DFT results

am-HfO2 with a surface OH concentration of 6.7 per nm², surface O atom (bonded to 2 Hf, and to Ta of the adsorbate; 1.0 Å below the adsorbate-free surface's top heavy atom) beside the adsorbed product of the step O-H* + Ta(NtBu)(NEt2)3 → O-Ta(NtBu)(NEt2)2* + HNEt2, coverage 0.84 per nm² | PBEsol ΔSCF on r²SCAN+rVV10 geometries (remark: its lab check passed, but had no case like this; one small patch, and a learned potential made the glass; the product may have lower forms) | core-level O 1s binding energy (from the vacuum level of the adsorbate-free surface, calibrated to one measured line): 534.69 eV | core-level O 1s binding-energy shift (relative to the substrate's own line): 0.18 eV